Computed values

DFT (r2SCAN) predicts that Ti$_2$CoPd in Cmmm has a Debye temperature from elastic constants of 354.8 K.

r²SCAN+D3(BJ) predicts that the (11-20) surface of Y4RuCu2Zn in R-3m (12.2 Å film) has an electron work function of 3.28 eV.

hybrid DFT (HSE06) predicts that Hf$_2$MoO$_6$ in C2/m has a largest on-site spin moment of 1.788 μB.

DFT (r2SCAN) gives Sr$_2$CrNbO$_6$ in C2/m (remark: not the ground state) a largest on-site spin moment of 2.484 μB.

hybrid DFT (HSE06) gives a (010) slab of Li$_2$Ba$_2$ZrS$_5$ in C2/m (6.0 Å thick) a specific surface energy of 0.73 J m-2.

TM gives a (100) slab of Ga$_3$Al$_2$As$_5$ in I$\bar{4}$m2 (4.0 Å thick) (remark: doubtful: it includes the strain energy of another functional's geometry) a specific surface energy of 0.65 J m-2.

hybrid DFT (HSE06) predicts that the (010) surface of MnFe2Co3 in Cmmm (6.0 Å film) has an electron work function of 4.42 eV.

DFT (PBEsol) gives neutral $\mathrm{V_{N}}$ (site 7 of 8) in In$_5$Ga$_2$AlN$_8$ in P3m1 (48-atom supercell, elemental reference states) an energy of formation of 1.38 eV.

r²SCAN+rVV10 predicts that Ge$_4$SeS$_3$ in Cm has a cell volume per atom of 24.3 Å^3/atom.

PBEsol+D3(BJ) predicts that Rb$_2$GeClIBr$_2$ in Immm has a directionally averaged hole effective mass (harmonic mean) of 0.084 mₑ.

HISS+SOC predicts that neutral $\mathrm{H_{i}}$ in ZrTa$_2$C$_3$ in C2/c (36 atoms/cell) has a N(E) within ~0.4 eV of E$_F$ of 0.211 states/eV per atom.

DFT (r2SCAN) predicts that neutral $\mathrm{Cr_{Mg}}$ (next to 1 Cr, 1 Ga and 10 Mg) in Mg$_{14}$CrGa in P$\bar{6}$m2 (32 atoms/cell) has a mean outward relaxation of the nearest neighbours around the defect of -0.024 Å and a largest atomic shift in the host crystal of 0.103 Å.

HISS+SOC predicts that Sr$_2$ZnPBi in P2$_1$/m has a computed lowest direct band-gap energy E$_{dir}$ of 0.881 eV and a directionally averaged hole effective mass (harmonic mean) of 0.150 mₑ.

HISS gives Fe4RhPt in F-43m (remark: doubtful: the cells may be in different spin or electronic states, so their differences needn't come from the stated change) a N(E) within ~0.4 eV of E$_F$ of 0.469 states/eV per atom and a near-E$_F$ spin polarization of -56.82 %.

DFT (PBEsol) predicts that Hf$_3$Cu$_4$SiGe in P$\bar{6}$ has a N(E) within ~0.4 eV of E$_F$ of 0.338 states/eV per atom and an E$_{mix}$ (ref. Hf$_3$Cu$_4$Si$_2$ and Hf$_3$Cu$_4$Ge$_2$, both P$\bar{6}$2m) of -1.034 meV per atom.

PET-OMat-S (machine-learned potential) predicts that a (10$\bar{1}$1) slab of MgNi$_6$Ge$_6$ in P6/mmm (7.6 Å thick) has a specific surface energy of 1.04 J m-2.